First-principles data

| Compound | Case | Method | Remark | Segregation energy E_seg (zero: solute substituting in bulk RuAl, negative: bound) [eV] |
|---|---|---|---|---|
| sulfur atom replacing aluminum at the Σ3 [1-10](112) symmetric tilt grain boundary in RuAl of CsCl type | substitutional at an Al site 1.4 Å from the GB plane, one solute per 0.87 nm² | r²SCAN | not checked against measurements; the host has moments that may be an artifact | -0.25 |